tetragonal TaMoWAl [I4/mmm]; PBEsol; average volume per atom 16.0 Å³/atom
orthorhombic LuCuSrSe₃ [Cmcm]; HISS; average volume per atom 23.9 Å³/atom
monoclinic TiMoSeTe₃ [C2/m]; rVV10; average volume per atom 25.7 Å³/atom
orthorhombic RbLiZnTeS [C222₁]; MACE-MPA-0 (machine-learned potential); average volume per atom 27.5 Å³/atom